HSE06 gives the (100) surface of TaRh2Zn in I4/mmm (8.1 Å film) a work function φ of 4.47 eV.
PBEsol gives the (101) surface of CaNi2Cu4 in I4/mmm (3.8 Å film) a work function φ of 4.85 eV.
HSE06 gives a (0001) slab of PdRh2Mg6 in P-3m1 (16.9 Å slab) a work function φ of 3.15 eV.
r²SCAN+SOC gives a (1 0 1) slab of Rh3Ti2Y in P4/mmm (8.8 Å slab) a work function φ of 3.59 eV.
vdW-DF gives a (11-20) slab of InHf2C in R3m (6.6 Å slab) a work function φ of 3.13 eV.
r2SCAN predicts that a (10-10) slab of In3RhCa3Ge2 in P-62m (6.3 Å slab) has a work function φ of 3.52 eV.
r2SCAN gives a (0 1 0) slab of GaNi2P in P2_1/c (8.4 Å slab) a work function φ of 4.81 eV.
HSE06 gives a (1 1 0) slab of InLa3Ge in Fmmm (11.6 Å slab) a work function φ of 3.00 eV.
v2-sregTM predicts that a (001) film of LaAu (about 9 Å thick) has a work function φ of 2.92 eV.
r2SCAN predicts that a (100) film of Sc3SiSe (about 15 Å thick (on the ordered crystal's own axes), with Y for the outermost Sc) has a work function φ of 2.83 eV.
PBEsol predicts that a (1 0 0) slab of AlGa3Ba in I4mm (13.6 Å slab) has a work function φ of 3.57 eV.
r2SCAN gives a (1 0 0) slab of InTlSe in C2/m (16.2 Å slab) a work function φ of 3.43 eV.
r2SCAN gives a (110) film of Mn4FePtNi4 (about 9 Å thick (on the ordered crystal's own axes)) a work function φ of 3.88 eV.
r²SCAN+rVV10 gives a (11-20) slab of Ni4PdPt2 in R3m (4.0 Å slab) a work function φ of 4.64 eV.
PBEsol predicts that a (10-11) slab of ordered Sr0.5Ca0.5Sn3 in R-3m (11.5 Å slab) has a work function φ of 3.36 eV.
PBEsol gives a (0001) slab of Zr2Mg3 in R-3m (12.9 Å slab) a work function φ of 4.15 eV.